First-principles data

ZrPd4Zn2In (P4/mmm) / DFT (r2SCAN) / colour parameter L*: 71 / a* value: -2 / CIE b*: -7 / metric chroma C*_ab: 7
Fr3Sn2Br9 (francium tin bromide) (P-3m1, #164) / r2SCAN+rVV10 / colour parameter L*: 38 / a* value: -9 / CIE b*: -1 / metric chroma C*_ab: 9
Sr2Pt3Ga4Al (P-4m2) / DFT (r2SCAN) / colour parameter L*: 81 / a* value: 3 / CIE b*: 4 / metric chroma C*_ab: 5
DyIrGe (dysprosium iridium germanide) (Pnma, #62) / DFT (r2SCAN) / colour parameter L*: 71 / a* value: -2 / CIE b*: 1 / metric chroma C*_ab: 2